Calculated properties

compound & symmetry & system & theory & remark & result \\
\hline
bare WC(0001), ending in W & - & ordered monolayer of the carboxylic acid C5H10O2 (R-COOH → RCOO* + ½ H2, R = butyl), 4.55 molecules per nm², 1 per cell & rev-vdW-DF2 & this kind of calculation missed its lab check; such changes were mostly too negative; a carboxylate has bent over, and binds through its carbon too & work function shift relative to the uncoated surface -0.72 eV \\
amorphous InGaZnO_x (In/Ga/Zn molar ratio 2/3/1) & - & In atom (neighbours O at 2.07, 2.09 and 2.12 Å; nearest metal Ga at 3.09 Å; 2.63 Å from the defect) with the most spin in its sphere at an O vacancy holding one H (charge 0; as H on metal; the missing O was bonded to 1 In and 2 Ga; nearest metals Ga at 1.8 Å, Ga at 2.0 Å, In at 2.5 Å, In at 2.6 Å and Ga at 3.5 Å) & r²SCAN & a learned potential made the glass; it may ionize in a larger cell; this form is never the stable one in HSE06 & s-orbital spin population in the atom's PAW sphere 0.152 electrons; p-projected spin density integrated over the atomic PAW sphere 0.049 electrons; d-orbital spin population in the atom's PAW sphere 0.002 electrons \\
α-quartz silica & - & boron at an interstitial site (B$_{i}$), net spin 0 μB at charge +1 and 1 μB at charge 0, in a metastable form at charge 0 & HISS & one charge is never the lowest (negative U); such values missed their lab check & vertical defect-to-conduction-band transition energy, initial charge 0 3.33 eV; vertical emission energy for recombination of a valence band hole with the defect in charge state 0 5.64 eV \\
gaseous ZnH(NiPr2) & - & name: (diisopropylamido)hydridozinc & G0W0@ωB97X-D3(BJ)//ωB97X-D3(BJ) & - & electron binding energy of occupied level 1, numbered downward from the highest with degenerate levels taken together 7.7 eV \\
N$_{2}$H$_{4}$* + F* -> NH$_{2}$NH* + HF* on Ir (100) & - & - & harmonic transition-state theory on optB88-vdW//rev-vdW-DF2 & the same calculation in rev-vdW-DF2 missed its lab check on barriers & log10 of the reverse reaction rate per site in s⁻¹ at unit coverages and 300 °C 10.7 \\
non-crystalline Ga$_{2}$O$_{3}$ & - & O atom (bonded to 3 Ga at 1.83 to 1.93 Å), defect-free, quenched sample 6 & r²SCAN with semicore states & such values missed their lab check; a learned potential made the glass & ¹⁷O quadrupolar coupling constant C_Q 5.66 MHz \\
MnP-type NiSi with Ti substituted on Si sites at the (101) twin boundary & - & one solute atom per 1.01 nm² & RPBE & not checked against measurements & E$_{seg}$ at the most stable segregation site, relative to a substitutional site in bulk NiSi (negative if bound) -0.91 eV \\
zinc-blende gallium arsenide & - & arsenic–gallium complex (As$_{Ga}$–Ga$_{As}$), charge 0, atom: As with 1 Ga at 2.49 Å and 3 As at 2.49 Å, part of the defect & HSE06 ΔSCF on r²SCAN geometries & such values missed their lab check; one k-point can split like atoms by about 0.3 eV & change in arsenic 3d binding energy from its perfect-crystal value 1.43 eV \\
bare (100)-oriented MgO surface & - & ordered monolayer of the sulfonic acid C4H10O3S (R-SO3H → RSO3* + H*, R = butyl, H* on a surface anion), 3.79 molecules per nm², 1 per cell & rev-vdW-DF2 & this kind of calculation missed its lab check; such changes were mostly too negative & coating-induced vacuum level shift without band bending 1.87 eV \\
third transition state in the aqueous cleavage of the Hf-O bond of Hf(OH)3-OHf(OH)3 (a cluster model of HfO2) by two HF & - & 3 further explicit waters, etchant at 1 mol/L, its parts already together, a path on which the metal first binds the new group; at this point: 2 H transfers & B3LYP-D4/C-PCM & - & imaginary frequency magnitude 704 cm⁻¹ \\
Si$_{2}$N$_{2}$O (disilicon dinitride oxide) & - & N recoil, sinoite structure, axes c < b < a, bonded to 3 Si, 200-atom cell at 0 K, kicked about 3° off the line of one of its bonds, towards that neighbour, 3° from pointing at a bonded neighbour, 167° from the c axis, on a line that passes 0.1 Å from the Si atom 1.7 Å ahead & r²SCAN molecular dynamics & - & peak kinetic energy of any non-PKA atom (35.7 eV recoil) 22.8 eV; peak kinetic energy of any non-PKA atom (42.8 eV recoil) 28.2 eV; peak kinetic energy of any non-PKA atom (51.4 eV recoil) 34.9 eV; peak kinetic energy of any non-PKA atom (61.6 eV recoil) 42.8 eV; peak kinetic energy of any non-PKA atom (67.5 eV recoil) 47.5 eV; peak kinetic energy of any non-PKA atom (74 eV recoil) 52.7 eV \\
amorphous Ga-Zn oxide (Ga:Zn = 5:1) & - & O atom (bonded to 3 Ga; 3.75 Å from the defect) at interstitial H (charge +1; as a hydroxyl; nearest metals Ga at 2.3 Å, Ga at 2.3 Å, Ga at 2.5 Å, Ga at 3.3 Å and Ga at 3.3 Å) & r²SCAN & not checked against measurements; a learned potential made the glass; without the cell's charged background, about 0.2 eV higher per unit of positive charge; with the core hole its sign may differ & initial-state O 1s core-level binding energy shift relative to the O average in the defect-free film -0.25 eV; defect-induced initial-state shift in the O 1s binding energy of the same atom 0.27 eV \\
AlSb (aluminum antimonide) & F$\bar{4}$3m & Sb recoil, bonded to 4 Al, 144-atom cell at 0 K, kicked along [1 0.08 0.09], 55° from pointing at a bonded neighbour, on a line that passes 1.6 Å from the Al atom 4.9 Å ahead, one trajectory after a recoil of 14.3 eV & r²SCAN & not checked against measurements & trajectory's peak potential energy above that of the defect-free crystal 11.75 eV \\
amorphous In-Ga-Zn oxide (In:Ga:Zn = 3:2:1) & - & Zn atom (neighbours O at 1.97, 1.99 and 2.00 Å; H at 1.71 Å; nearest metal Ga at 3.06 Å; 1.71 Å from the defect) at interstitial H (charge -1; as H on metal; nearest metals Zn at 1.7 Å, In at 1.8 Å, In at 2.6 Å, In at 3.3 Å and Ga at 3.7 Å) & LAK on r²SCAN geometries & such values missed their lab check; a learned potential made the glass; usually not the lowest form at this charge; the sign means little, as η is near 1 & ⁶⁷Zn quadrupolar coupling constant C_Q -9.8 MHz; η$_{Q}$ 0.90 \\
Mo(110) (clean surface) & - & C atom (bonded to H and 2 C, and to Mo of the surface; one of 2 alike) of intact adsorbed MgCp2, coverage 0.89 per nm² & r²SCAN+rVV10 & partly dissociated, with a bond stretched by over 18% & internuclear distance of the carbon-hydrogen bond 1.09 Å; length of the shortest carbon–carbon bond 1.43 Å; largest bonded C–C distance 1.48 Å; length of the C-Mo bond to the substrate 2.37 Å; vertical position with respect to the top non-H surface atom prior to adsorption 2.4 Å \\
aqueous [V(NH3)(OH)(H2O)4]²⁺ & - & octahedral, triplet & ωB97M-V/SMD//B3LYP-D4 with no outer waters & - & net atomic charge of vanadium from intrinsic atomic orbitals 1.47 e; intrinsic atomic orbital charge on the ammonia ligand 0.25 e; average H2O ligand charge (IAO) 0.18 e; net IAO charge on coordinated hydroxide -0.43 e; IAO charge on the most positive H 0.445 e; electron spin population at the vanadium centre 2.01 \\
NH$_{2}$- and NH-covered beta-phase Si$_{3}$N$_{4}$(0001) (6.0 and 6.0 per nm², respectively) & - & N atom (in C2H10N3Si; bonded to 2 H and N) of the adsorbed product of the step N-SiH(NMe2)2* + N2H4 → N-SiH(NMe2)(NHNH2)* + HNMe2 (earlier: SiH(NMe2)3 binds at N-H and loses NMe2 as HNMe2), coverage 0.67 per nm² & HSE06 ΔSCF on r²SCAN+rVV10 geometries & not checked against measurements; the product may have lower forms & BE(N 1s) − BE(N 1s, N bonded to 2 H and N in N$_{2}$H$_{4}$ gas) -2.17 eV \\
bare (110)-oriented RuO$_{2}$ surface & - & ordered monolayer of the sulfonic acid C12H26O3S (R-SO3H → RSO3* + H*, R = dodecyl, H* on a surface anion), 2.55 molecules per nm², 1 per cell & r²SCAN+rVV10 on rev-vdW-DF2 geometries & not checked against measurements; r2SCAN+rVV10's magnetism here may be an artefact; without spin, though the layer may be magnetic & reaction energy per molecule relative to the uncoated surface and gas-phase molecules (negative = favorable) -4.29 eV \\
the reaction SiH3CH3* → SiH2CH3* + H* on Co/Si-terminated CoSi(100) precovered with 8.5 Cl per nm² & - & 1.17 nm² cell & harmonic transition-state theory on rev-vdW-DF2 & this method missed its lab check on clean surfaces' barriers; the surface itself rearranges; the layer rearranges into a higher form than its reference, and a lower one may exist & log10 of the reverse reaction rate per site in s⁻¹ at unit coverages and 300 °C 7.7 \\
amorphous Ga-Zn oxide (Ga:Zn = 1:5) & - & Zn atom (bonded to 4 O; 2.52 Å from the defect) at interstitial H (charge -1; as a hydroxyl; nearest metals Zn at 2.5 Å, Zn at 2.6 Å, Zn at 2.7 Å, Zn at 2.8 Å and Zn at 2.9 Å) & LAK on r²SCAN geometries & such values missed their lab check; a learned potential made the glass; metals trap two of the electrons, and in HSE06 such forms are almost never as stable as charge +1; includes a lasting rearrangement of the glass & ⁶⁷Zn quadrupolar coupling constant C_Q 29.6 MHz \\
amorphous In-Zn oxide (In:Zn = 1:2) & - & O atom (bonded to 2 In and 2 Zn; 2.83 Å from the defect) at interstitial H (charge -1; as a hydroxyl; nearest metals In at 2.5 Å, In at 2.6 Å, In at 2.8 Å, In at 2.9 Å and In at 3.3 Å) & HSE06 on r²SCAN geometries & such values missed their lab check; a learned potential made the glass; metals trap two of the electrons, and in HSE06 such forms are almost never as stable as charge +1; includes a lasting rearrangement of the glass & ¹⁷O quadrupolar coupling constant C_Q -1.09 MHz \\
amorphous In-Ga-O with In:Ga = 1:5 & - & O atom (bonded to 1 In and 2 Ga; 3.20 Å from the defect) at an O vacancy (charge +2; the missing O was bonded to 1 In and 2 Ga; nearest metals Ga at 1.7 Å, Ga at 2.3 Å, In at 2.5 Å, Ga at 3.0 Å and Ga at 3.2 Å) & LAK on r²SCAN geometries & such values missed their lab check; a learned potential made the glass & ¹⁷O quadrupolar coupling constant C_Q 3.89 MHz \\
rearranged form of bare monoclinic HfO2(001), then modified (O replaced by S: 0.9 per nm²) & - & recoil ejection of S from the surface, kick along the outward normal to the S atom, which has 3 S-Hf bonds to the surface and is outermost, 1.06 nm² cell at 0 K, one trajectory after a recoil of 8.566 eV & r²SCAN molecular dynamics & - & E$_{⊥}$(S) at t = 93.75 fs 0.66 eV \\
chlorinated α-Al$_{2}$O$_{3}$(0001) (5.1 terminal Cl/nm², 5.1 bridging OH/nm²) & - & C atom (in C9H24HfN3; bonded to 3 H and N; one of 3 alike) of the adsorbed product of the step O-H* + Hf(NEtMe)4 → O-Hf(NEtMe)3* + HNEtMe, coverage 0.73 per nm² & r²SCAN ΔSCF on r²SCAN+rVV10 geometries & its lab check passed, but had no case like this; the product may have lower forms & BE(C 1s) relative to E$_{vac}$ of the surface prior to adsorption (single-line experimental calibration) 292.17 eV \\